Simulation summary

Calculations on Ge$_6$Se$_5$Te in #12 with BEEF-vdW (remark: doubtful: it includes the strain energy of another functional's geometry) yield a formation energy of -0.17 eV/atom.